Computed values

Task: estimate the mBEEF result for AuMoTi2 (No. 123).
Answer: mean density of states in a window of roughly ±0.2 eV centred on EF 0.794 states/eV per atom and mean Fermi speed 3.338 10⁵ m/s

Task: estimate the LDA (VWN) result for BiSnIn2Cu (No. 156).
Answer: mean density of states in a window of roughly ±0.2 eV centred on EF 0.541 states/eV per atom

Q: What does MS1 give for Mo2GeSi3 (Amm2)?
A: The mean density of states in a window of roughly ±0.2 eV centred on EF is 0.078 states/eV per atom.

Q: What does DFT-r2SCAN give for Bi3Sb2Se (No. 164) (constrained to the Bi3Sb2Te lattice)?
A: The mean density of states in a window of roughly ±0.2 eV centred on EF is 0.640 states/eV per atom.

Task: estimate the rSCAN result for FeGa (Pm-3m).
Answer: mean density of states in a window of roughly ±0.2 eV centred on EF 1.008 states/eV per atom, mean Fermi speed 3.592 10⁵ m/s, spin polarization near the Fermi level -72.12 % and largest on-site spin moment 2.391 Bohr magnetons

Task: estimate the DFT-HSE06 result for HfTiIr4Zn2 (P4/mmm).
Answer: mean density of states in a window of roughly ±0.2 eV centred on EF 0.068 states/eV per atom

Q: What does WC give for WTa5 (No. 123)?
A: The mean density of states in a window of roughly ±0.2 eV centred on EF is 1.160 states/eV per atom.

Q: What does mBEEF give for TiNbSi (No. 139) (constrained to the ZrTiSi lattice)?
A: The mean density of states in a window of roughly ±0.2 eV centred on EF is 0.677 states/eV per atom.

Q: What does DFT-HSE06 give for CdAuCs2I (No. 129) (at 8 GPa)?
A: The mean density of states in a window of roughly ±0.2 eV centred on EF is 0.116 states/eV per atom.

Q: What does rev-vdW-DF2+U give for Pd3Sr2 (No. 71)?
A: The mean density of states in a window of roughly ±0.2 eV centred on EF is 0.358 states/eV per atom.

Task: estimate the DFT-HSE06 result for Ga2ZrMg (No. 123).
Answer: mean density of states in a window of roughly ±0.2 eV centred on EF 0.258 states/eV per atom and mean Fermi speed 8.101 10⁵ m/s

Q: What does vdW-DF-cx give for Rh2NiTi3 (No. 123) (constrained to the Ti3IrRh2 lattice)?
A: The mean density of states in a window of roughly ±0.2 eV centred on EF is 1.365 states/eV per atom.

Task: estimate the DFT-PBEsol result for IrO2 (P42/mnm) (+1% uniaxial strain along [110]).
Answer: mean density of states in a window of roughly ±0.2 eV centred on EF 0.481 states/eV per atom, free-carrier plasma energy averaged over all directions 3.906 eV, direction-averaged ρλ 11.99 10⁻¹⁶ Ω m², E_strain 1.517 meV atom⁻¹ and σ (uniaxial, tension positive) 4.496 GPa

Task: estimate the DFT (LDA) result for ZnIrNb (No. 63).
Answer: mean density of states in a window of roughly ±0.2 eV centred on EF 0.494 states/eV per atom

Q: What does DFT-PBEsol give for ordered AgSi0.5Sn0.5 (No. 123) (constrained to the Ag2GaSn lattice)?
A: The mean density of states in a window of roughly ±0.2 eV centred on EF is 0.361 states/eV per atom, the free-carrier plasma energy averaged over all directions is 8.296 eV, the basal-plane Drude plasma energy ħω_p is 8.608 eV, the bare c-axis plasma frequency ωp,c is 7.634 eV, the direction-averaged ρλ is 9.074 10⁻¹⁶ Ω m² and the ρ0λ within the basal plane is 8.436 10⁻¹⁶ Ω m².

Q: What does optB88-vdW give for RuTi2Mg3 (No. 123)?
A: The mean density of states in a window of roughly ±0.2 eV centred on EF is 1.044 states/eV per atom.

Q: What does DFT-PBEsol give for AuAg2Ti (No. 139)?
A: The mean density of states in a window of roughly ±0.2 eV centred on EF is 0.827 states/eV per atom, the mean Fermi speed is 2.668 10⁵ m/s, the spin polarization near the Fermi level is 4.99 %, the Voigt–Reuss–Hill shear modulus is 47.03 GPa, the Hill Young's modulus EH is 127.3 GPa and the C11 is 182.7 GPa.

Task: estimate the DFT-HSE06 result for Al4Fe5Si (No. 123) ((110) plane strained biaxially by +1.5%) (remark: doubtful: the cell isn't fully relaxed).
Answer: mean density of states in a window of roughly ±0.2 eV centred on EF 0.271 states/eV per atom, spin polarization near the Fermi level -32.59 %, largest on-site spin moment 2.775 Bohr magnetons, E_strain 55.07 meV atom⁻¹ and ⟨σ∥⟩ (tension positive) 0.829 GPa

Q: What does DFT-HSE06 give for SnAgF6 (No. 2)?
A: The mean density of states in a window of roughly ±0.2 eV centred on EF is 0.410 states/eV per atom.

Q: What does SOGGA11 give for Ta4Au (I4/m)?
A: The mean density of states in a window of roughly ±0.2 eV centred on EF is 0.897 states/eV per atom.

Task: estimate the DFT-r2SCAN result for AuRu2Y3 (No. 123) (uniaxial strain ε = +3% along [100]).
Answer: mean density of states in a window of roughly ±0.2 eV centred on EF 0.498 states/eV per atom and σ (uniaxial, tension positive) 3.607 GPa

Q: What does vdW-DF-cx give for PtPdSr2 (No. 160) (constrained to the Sr2PdCu lattice)?
A: The mean density of states in a window of roughly ±0.2 eV centred on EF is 0.629 states/eV per atom and the mean Fermi speed is 2.639 10⁵ m/s.

Task: estimate the DFT-PBEsol result for SnSrP (No. 129).
Answer: mean density of states in a window of roughly ±0.2 eV centred on EF 0.265 states/eV per atom

Q: What does DFT (LDA) give for CaSb2 (No. 63) (remark: doubtful)?
A: The mean density of states in a window of roughly ±0.2 eV centred on EF is 0.323 states/eV per atom.